Q: What does GGA-PBEsol give for tetragonal Cd$_{2}$SnSiAs$_{4}$ (I$\bar{4}$2m, #121) (+2.4% uniaxial strain along [100])?
A: The lowest zone-center optical phonon frequency (negative if imaginary) is 43.87 cm^-1.

Task: estimate the GGA-PBEsol result for tetragonal BeCu$_{2}$Cl$_{4}$ (I$\bar{4}$2m, #121).
Answer: direction-averaged optical dielectric constant 3.873, n$_{avg}$ (long-wavelength limit, mean over directions) 1.968 and optical birefringence (extraordinary minus ordinary) -0.024

Q: What does optB88-vdW give for orthorhombic MoPd$_{2}$ (Cmcm, #63)?
A: The average volume per atom is 15.1 A^3/atom.

Task: estimate the SevenNet-l3i5 (machine-learned potential) result for trigonal Cd$_{2}$OS (P3m1, #156) (at 1.5 GPa) (remark: without LO-TO splitting).
Answer: ω$_{max}$(Γ) 383 cm^-1

Task: estimate the GGA-PBEsol result for monoclinic Sn$_{2}$Te$_{2}$SeS (Pm, #6).
Answer: average volume per atom 27.5 A^3/atom

Q: What does r2SCAN+D3(BJ) give for TiPt2Se6 (P-3m1) (at 2 GPa)?
A: The lowest zone-center optical phonon frequency (negative if imaginary) is 33.06 cm^-1.

Q: What does LDA (VWN) give for cubic LuNi$_{4}$Sn (F$\bar{4}$3m, #216)?
A: The density of states within about 0.2 eV of the Fermi energy is 0.853 states/eV per atom.

Task: estimate the GGA-PBEsol result for rhombohedral Ga$_{5}$As$_{4}$Sb (R3m, #160).
Answer: single-crystal elastic constant C44 34.74 GPa, ν$_{VRH}$ 0.253, estimated Vickers hardness (empirical correlation) 5.718 GPa, v$_{L}$ (polycrystal) 4.620 km/s, polycrystalline shear wave velocity 2.656 km/s and θ$_{D}$ from the mean sound velocity 305.2 K

Q: What does SG4 give for tetragonal SrAl$_{2}$S$_{4}$ (I422, #97)?
A: The static dielectric constant κ is 9.4.

Q: What does r²SCAN give for tetragonal In$_{4}$NPAs$_{2}$ (I$\bar{4}$, #82)?
A: The lattice constant a is 5.796 Å, the unit-cell edge length c is 11.40 Å, the volumetric mass density is 5.670 g/cc and the ⟨d$_{NN}$⟩ is 2.357 Å.

Q: What does r²SCAN give for tetragonal Ca$_{2}$SnBi (P4/mmm, #123)?
A: The average volume per atom is 29.4 A^3/atom.

Task: estimate the HSE result for tetragonal Nb$_{2}$Cr (I4/mcm, #140).
Answer: calculated bandgap energy 0.00 eV

Task: estimate the GGA-PBEsol result for orthorhombic LaCeIr$_{2}$Ga$_{6}$ (Amm2, #38) (+2% biaxial strain in the (001) plane).
Answer: average volume per atom 19.3 A^3/atom

Q: What does r²SCAN give for orthorhombic MgCd$_{3}$SeS$_{3}$ (Amm2, #38)?
A: The reciprocal of the direction-averaged inverse hole effective mass is 0.398 m₀ and the maximum zone-centre phonon frequency ω$_{max}$ of the modelled cell is 309.2 cm^-1.

Q: What does GGA-PBEsol give for orthorhombic Sr$_{3}$CaS$_{3}$O (Amm2, #38)?
A: The static dielectric constant κ is 14.0.

Task: estimate the HSE result for rhombohedral AlNiF$_{6}$ (R$\bar{3}$, #148).
Answer: ΔE$_{f}$ -2.81 eV atom⁻¹

Q: What does PET-OMat-S (machine-learned potential) give for trigonal PtSi$_{4}$C$_{4}$Sn (P3m1, #156) (+0.5% biaxial strain in the (11-20) plane)?
A: The E$_{strain}$ is 0.703 meV per atom and the average in-plane stress (σ$_{xx}$ + σ$_{yy}$)/2 (tensile > 0) is 1.787 GPa.

Task: estimate the TASK result for orthorhombic Na$_{2}$PbBr$_{4}$ (Cmmm, #65).
Answer: calculated min. direct gap 4.955 eV

Task: estimate the MS-B86bl result for tetragonal Zn$_{2}$BC$_{2}$ (I4/mmm, #139).
Answer: average volume per atom 10.8 A^3/atom

Task: estimate the GGA-PBEsol result for Co3N (P6322) (+1.5% uniaxial strain along [0001], other dimensions held).
Answer: density of states within about 0.2 eV of the Fermi energy 1.212 states/eV per atom, DOS spin polarization near E$_{F}$ -46.00 %, maximum local spin moment 0.870 μB, E$_{strain}$ 2.349 meV per atom and axial stress under uniaxial loading (tensile positive) 5.209 GPa

Q: What does r²SCAN give for tetragonal Hf$_{8}$Rh$_{2}$AgAu (I4/mmm, #139) (remark: without LO-TO splitting)?
A: The ω$_{max}$(Γ) is 177 cm^-1.

Q: What does r²SCAN give for rhombohedral In$_{3}$Al$_{2}$P$_{2}$Sb$_{3}$ (R3m, #160)?
A: The lattice constant a is 4.320 Å, the unit-cell edge length c is 53.63 Å, the volumetric mass density is 4.745 g/cc and the ⟨d$_{NN}$⟩ is 2.607 Å.

Q: What does GGA-PBEsol give for rhombohedral Pt$_{3}$Cu$_{2}$ (R$\bar{3}$m, #166) (at 8 GPa)?
A: The lowest zone-center optical phonon frequency (negative if imaginary) is 50.11 cm^-1.

Task: estimate the GGA-PBEsol result for SrIrRhS6 (P312).
Answer: incompressibility 75 GPa

Task: estimate the r²SCAN result for orthorhombic Nb$_{2}$Pd$_{3}$ (Immm, #71) (-3% uniaxial strain along [010]).
Answer: lowest zone-center optical phonon frequency (negative if imaginary) 92.13 cm^-1

Task: estimate the HSE result for tetragonal YAgAu$_{2}$ (P4/mmm, #123) (on the lattice of YRhAu2).
Answer: density of states within about 0.2 eV of the Fermi energy 0.489 states/eV per atom and average Fermi velocity 6.694 10⁵ m/s

Task: estimate the AM05 result for orthorhombic Ta$_{3}$Ge$_{4}$Si$_{2}$ (C222, #21).
Answer: density of states within about 0.2 eV of the Fermi energy 0.354 states/eV per atom

Q: What does GGA-PBEsol give for orthorhombic KO$_{8}$ (F222, #22)?
A: The average volume per atom is 15.2 A^3/atom.

Q: What does r²SCAN give for rhombohedral Nb$_{2}$TiMo$_{4}$ (R3m, #160)?
A: The density of states within about 0.2 eV of the Fermi energy is 0.771 states/eV per atom.

Task: estimate the r2SCAN-L result for Ti2Si2TeSe (P4mm) (remark: doubtful: it relaxed to a cell whose proportions differ from the given one's by over 8%).
Answer: ΔE$_{f}$ -0.74 eV atom⁻¹

Q: What does HSEsol give for IrB (P63/mmc) (remark: without LO-TO splitting)?
A: The ω$_{max}$(Γ) is 690 cm^-1.

Q: What does r²SCAN give for rhombohedral Ta$_{2}$Ti$_{3}$Mn (R$\bar{3}$m, #166)?
A: The density of states within about 0.2 eV of the Fermi energy is 0.831 states/eV per atom.